DFT (PBE) gives monoclinic F6FeK2Mg in C2/m an elastic Debye temperature of 396.7 K.